Calculated properties

Formula & Symmetry & System & Functional & Result \\
\hline
CdZnTe2 & P-4m2 & - & AM05 & hole effective mass m_h* harmonically averaged over directions 0.169 m₀ \\
B₃NP₂ & P3m1 & -0.75% axial strain in the [11-20] direction & GFN1-xTB (tight binding) & hole effective mass m_h* harmonically averaged over directions 0.370 m₀; energy relative to the unstrained structure 0.600 meV per atom; σ (uniaxial, tension positive) -2.579 GPa \\
Cd₂SeS & P-4m2 & +1% axial strain in the [100] direction & PBEsol & hole effective mass m_h* harmonically averaged over directions 0.194 m₀; energy relative to the unstrained structure 0.309 meV per atom; σ (uniaxial, tension positive) 0.464 GPa \\
SnZnS2 & P-6m2 & at 1 GPa & GLLB-SC & hole effective mass m_h* harmonically averaged over directions 0.539 m₀ \\
Sc₃Al₂BN₆ & P3m1 & - & PBE & hole effective mass m_h* harmonically averaged over directions 1.797 m₀ \\
Bi₂ScSbSe₂Te₄ & - & two-dimensional (2D) nanosheet, +1.5% equibiaxial in-plane strain & PBE & hole effective mass m_h* harmonically averaged over directions 1.007 m₀; energy relative to the unstrained structure 2.951 meV per atom; average in-plane stress σ_2D (+ tensile, − compressive) 0.994 N/m \\
orthorhombic SrSnO3 & Pnma & - & PBE & hole effective mass m_h* harmonically averaged over directions 2.018 m₀ \\
ZrWO₅ & Pmn2₁ & +1.2% (010) biaxial strain & vdW-DF-cx & hole effective mass m_h* harmonically averaged over directions 2.611 m₀ \\